RPBE ΔSCF on r²SCAN+rVV10 geometries gives a surface Cu atom (bonded to 9 Cu, and to S of the adsorbate; 0.1 Å above the adsorbate-free surface's top heavy atom) beside intact adsorbed BuSH on pristine Cu(111) (surface concentration Γ = 1.14 nm⁻²) (remark: its lab check passed, but had no case like this) a Cu 2p3/2 BE (vs. EF, one-point calibration to experiment) of 932.79 eV and a ΔBE(Cu 2p3/2) vs. the substrate peak of -0.02 eV.